With SevenNet-0+D3(BJ) (machine-learned potential), we obtain for ordered ZnS₀.₈Te₀.₂ in R3m, No. 160 (under an applied pressure of 1.5 GPa) a cell volume per atom of 20.7 Å³/atom.
With MACE-MPA-0 (machine-learned potential), we obtain for MgZn₅S₂Te₄ in P3m1, No. 156 a cell volume per atom of 27.4 Å³/atom.
Calculations on SbGa₂Al₃As₆ in P3m1, No. 156 with DFT-PBEsol yield a cell volume per atom of 24.3 Å³/atom.
With GAM, we obtain for Pt₁₀PbGe in P1̄, No. 2 a calculated bandgap of 0.00 eV.
Calculations on AgCuIn₂Se₃S in P1, No. 1 with MACE-MPA-0 (machine-learned potential) yield a formation enthalpy of -0.44 eV/atom.
With DFT-r2SCAN, we obtain for BaSrZn2O2S2 in P3m1 a density of 4.623 g/cc, a mean nearest-neighbour distance of 2.165 angstrom, a lattice constant a of 3.981 angstrom, a c-axis length of 11.82 angstrom and an average distance from the Zn site to the atoms in its nearest-neighbour shell of 1.887 angstrom.
With DFT-r2SCAN, we obtain for Mg2Zn2STe3 in Pmm2 (+3% uniaxial strain along [100]) (remark: without LO-TO splitting) a highest optical phonon frequency at Γ of 339 cm^-1.
Calculations on HfTi2S6 in P-31m with r²SCAN+D3(BJ) yield a calculated bandgap of 0.50 eV.